Computed values

| Crystal | Symmetry | Case | Functional | Result |
|---|---|---|---|---|
| rhombohedral Al6C3N2 | R-3m | neutral N-on-Al antisite defect (next to 1 C and 3 N), 33-atom supercell, elemental reference states | DFT (PBE) | E_f 5.19 eV |
| BiSbSeTe2 | C2/m | sheet, 1 layer | DFT (LDA) | calculated min. direct gap 1.091 eV |
| monoclinic TaW | P2/m | (010) surface plane, 15.9 Å thick film | DFT (PBEsol) | surface energy γ 3.10 J/m2 |
| cubic NiCuSi | F-43m | - | revPBE | cell volume per atom 13.8 Å³ per atom |